According to r2SCAN+rVV10, a (20-1)-oriented surface of K₂SbOF₅ (C2/m, no. 12) has an E_surf of 0.28 J m⁻².
At the r2SCAN meta-GGA level, LiAcMgN₂ (P2/m, no. 10) shows an enthalpy of formation of -0.89 eV atom⁻¹.
According to r2SCAN meta-GGA, the (010) surface of AlHfTaN4 (P21/c) has an E_surf of 1.97 J m⁻².
According to the study of a defect (r2SCAN, against HSE06's band edges, with one trapped carrier's self-interaction removed), lithium at the magnesium position in CsLaMgTe₂S (Cmc2₁, no. 36) has an energy of formation of the defect with the Fermi energy at the gap centre, in the growth limit that favours it of -0.26 eV.
According to r2SCAN meta-GGA, PbSc₄Hf₂O₁₂ (P1, no. 1) has a volume per atom of 11.8 Å3/atom.
According to r2SCAN+rVV10, PdCu₂Sn₂ (I4/mmm, no. 139) has a volume per atom of 17.2 Å3/atom.
At the a learned potential, on slabs that it relaxed and DFT didn't level, MgZr (P4/nmm, no. 129) (face: (0 0 1)) shows a ⟨γ⟩_Wulff (MLIP-relaxed slabs, not DFT-relaxed) of 1.17 J m⁻², an area fraction of the dominant facet family in the Wulff shape (MLIP-relaxed slabs, no DFT relaxation) of 34 %, an equilibrium morphology flatness from MLFF-optimised slabs without DFT re-optimisation of 1.52, an elongation of the Wulff construction from slabs optimized with a machine learning interatomic potential but not with DFT of 1, a sphericity of the equilibrium crystal shape from slabs relaxed with a machine-learning potential rather than DFT of 0.91 and a Wulff area fraction of {001} from slabs relaxed with a machine-learned potential and not with DFT of 34 %.
At the HSE06 hybrid DFT level, Al8C3N4 (R3m) shows a calculated band gap E_g of 1.84 eV.